Q: What does r²SCAN+rVV10 give for TiMo2SnS8 (P2/m, no. 10) (at a pressure of 4 GPa)?
A: The volume per atom is 18 Å3/atom.

Task: estimate the DFT-PBEsol result for Y2Ni2CGe2 (C2/m, no. 12).
Answer: volume per atom 16 Å3/atom

Q: What does DFT (r2SCAN) give for Be2Zn5S7 (R3m) (+2% biaxial strain in the (0001) plane)?
A: The volume per atom is 19 Å3/atom.

Q: What does SevenNet-l3i5 (machine-learned potential) give for Ga2Al3NAs4 (R3m)?
A: The volume per atom is 21 Å3/atom.

Q: What does DFT-PBEsol give for CrTi2HfN4 (Cmmm, no. 65)?
A: The volume per atom is 10 Å3/atom.

Task: estimate the DFT (r2SCAN) result for Cs2RhCl4IBr (I4mm, no. 107).
Answer: volume per atom 32 Å3/atom

Task: estimate the DFT-PBEsol result for RuAg3Co2 (P3m1).
Answer: volume per atom 14 Å3/atom

Q: What does DFT-PBEsol give for Zn4S3Se (P-4m2, no. 115)?
A: The volume per atom is 20 Å3/atom.

Task: estimate the SevenNet-0 (machine-learned potential) result for CoAgNi5 (R3m, no. 160).
Answer: volume per atom 12 Å3/atom

Q: What does PBEsol+SOC give for TiGa7 (Fm-3m)?
A: The volume per atom is 16 Å3/atom.

Q: What does DFT (r2SCAN) give for GaAlN2 (Cm, no. 8) (biaxial ε∥ = -1.6%, (001) plane)?
A: The volume per atom is 11 Å3/atom.

Q: What does PET-MAD-S 1.6+D3(BJ) (machine-learned potential) give for Li4HF3 (Pm-3m, no. 221) (+1.5% uniaxial strain parallel to [111])?
A: The volume per atom is 8 Å3/atom.